First-principles data

| Compound | Symmetry | System | Functional | Result |
|---|---|---|---|---|
| VBiO5 | C2/c | -0.75% biaxial strain in the (001) plane | r²SCAN | total energy per atom referenced to zero strain 0.466 meV atom⁻¹; average in-plane stress (σ$_{xx}$ + σ$_{yy}$)/2 (tensile > 0) -0.633 GPa |
| rhombohedral Ba$_4$N$_2$HBr | R-3m, #166 | biaxial ε$_∥$ = -0.75%, (0001) plane | PET-OMat-S (machine-learned potential) | total energy per atom referenced to zero strain 0.707 meV atom⁻¹; average in-plane stress (σ$_{xx}$ + σ$_{yy}$)/2 (tensile > 0) -0.544 GPa |
| CdI2-type HfSe$_2$ | - | -0.8% strain applied along the [1-100] axis | r2SCAN+D3(BJ) | total energy per atom referenced to zero strain 0.610 meV atom⁻¹; applied uniaxial stress (σ > 0 for tension) -0.969 GPa |
| monoclinic YScGe$_2$O$_7$ | C2, #5 | biaxial ε$_∥$ = -0.8%, (001) plane | PBEsol | total energy per atom referenced to zero strain 0.989 meV atom⁻¹; average in-plane stress (σ$_{xx}$ + σ$_{yy}$)/2 (tensile > 0) -1.530 GPa |
| orthorhombic BSeCl | Amm2, #38 | -1% strain applied along the [010] axis | r2SCAN+rVV10 | total energy per atom referenced to zero strain 0.191 meV atom⁻¹; applied uniaxial stress (σ > 0 for tension) -0.165 GPa |
| rhombohedral CsAcTeSe | R3m, #160 | -1% strain applied along the [11-20] axis | r²SCAN | total energy per atom referenced to zero strain 0.522 meV atom⁻¹; applied uniaxial stress (σ > 0 for tension) -0.392 GPa |
| zinc-blende Si$_{0.5}$Ge$_{0.5}$ | F-43m, #216 | biaxial ε$_∥$ = +1%, (110) plane | SevenNet-0 (machine-learned potential) | total energy per atom referenced to zero strain 1.691 meV atom⁻¹; average in-plane stress (σ$_{xx}$ + σ$_{yy}$)/2 (tensile > 0) 1.228 GPa |
| orthorhombic ordered Mg$_{0.5}$Cd$_{0.25}$Zn$_{0.25}$Te | Pmm2, #25 | applied [010]–[100] shear of +2.25% | PET-OMAD-S (machine-learned potential) | total energy per atom referenced to zero strain 0.414 meV atom⁻¹; shear stress τ 0.186 GPa |
| monoclinic BiSbSTe$_2$ | Cm, #8 | +2% strain applied along the [010] axis | r2SCAN+D3(BJ) | total energy per atom referenced to zero strain 2.309 meV atom⁻¹; applied uniaxial stress (σ > 0 for tension) 1.195 GPa |
| monoclinic ordered Mg$_{0.25}$Cd$_{0.25}$Zn$_{0.5}$S | Cm, #8 | biaxial ε$_∥$ = +0.8%, (001) plane | r2SCAN+SOC | total energy per atom referenced to zero strain 0.756 meV atom⁻¹; average in-plane stress (σ$_{xx}$ + σ$_{yy}$)/2 (tensile > 0) 0.697 GPa |
| rhombohedral InVO$_2$ | R-3m, #166 | applied [0001]–[1-100] shear of +1.5% | PET-OMat-S (machine-learned potential) | total energy per atom referenced to zero strain 0.325 meV atom⁻¹; shear stress τ 0.506 GPa |
| rhombohedral FrYSe$_2$ | R-3m, #166 | +0.8% strain applied along the [11-20] axis | r²SCAN | total energy per atom referenced to zero strain 0.369 meV atom⁻¹; applied uniaxial stress (σ > 0 for tension) 0.426 GPa |
| rock-salt PbSe | Fm-3m | +2.25% shear strain between [110] and [001] | rVV10 | total energy per atom referenced to zero strain 0.810 meV atom⁻¹; shear stress τ 0.374 GPa |
| RuAsTe | P21/c | +1.8% shear strain between [100] and [010] | r²SCAN | total energy per atom referenced to zero strain 2.107 meV atom⁻¹; shear stress τ 1.881 GPa |
| cubic AlN | F-43m, #216 | biaxial ε$_∥$ = +3%, (001) plane | PBEsol | total energy per atom referenced to zero strain 14.33 meV atom⁻¹; average in-plane stress (σ$_{xx}$ + σ$_{yy}$)/2 (tensile > 0) 7.040 GPa |
| trigonal TiSi$_2$C$_3$ | P3m1, #156 | biaxial ε$_∥$ = -0.5%, (10-10) plane | r²SCAN | total energy per atom referenced to zero strain 0.863 meV atom⁻¹; average in-plane stress (σ$_{xx}$ + σ$_{yy}$)/2 (tensile > 0) -2.352 GPa |
| Cu | - | +2% strain applied along the [001] axis | PET-OMAD-S (machine-learned potential) | total energy per atom referenced to zero strain 1.115 meV atom⁻¹; applied uniaxial stress (σ > 0 for tension) 1.632 GPa |
| tetragonal Y$_2$BiO$_2$ | I4/mmm, #139 | +3% strain applied along the [100] axis | PET-OMat-S (machine-learned potential) | total energy per atom referenced to zero strain 5.653 meV atom⁻¹; applied uniaxial stress (σ > 0 for tension) 2.979 GPa |
| GaSb | - | biaxial ε$_∥$ = +1%, (001) plane | PBEsol | total energy per atom referenced to zero strain 1.321 meV atom⁻¹; average in-plane stress (σ$_{xx}$ + σ$_{yy}$)/2 (tensile > 0) 0.773 GPa |
| orthorhombic B$_5$N$_3$PAs | Imm2, #44 | applied [001]–[100] shear of +2.25% | PET-OMAD-S (machine-learned potential) | total energy per atom referenced to zero strain 2.827 meV atom⁻¹; shear stress τ 4.920 GPa |
| monoclinic ordered Hf$_{0.5}$Zr$_{0.5}$S$_2$ | C2/m, #12 | -1.5% strain applied along the [010] axis | LDA | total energy per atom referenced to zero strain 2.193 meV atom⁻¹; applied uniaxial stress (σ > 0 for tension) -2.202 GPa |
| perovskite KMgF$_3$ | - | applied [001]–[110] shear of +1.12% | OFR2 | total energy per atom referenced to zero strain 0.235 meV atom⁻¹; shear stress τ 0.550 GPa |
| tetragonal SnSi$_2$ | I4$_1$/amd, #141 | biaxial ε$_∥$ = -1.5%, (001) plane | r²SCAN | total energy per atom referenced to zero strain 4.672 meV atom⁻¹; average in-plane stress (σ$_{xx}$ + σ$_{yy}$)/2 (tensile > 0) -2.076 GPa |
| trigonal Mo$_3$S$_3$Se$_2$Te | P3m1, #156 | +0.8% strain applied along the [1-100] axis | BEEF-vdW | total energy per atom referenced to zero strain 0.598 meV atom⁻¹; applied uniaxial stress (σ > 0 for tension) 1.195 GPa |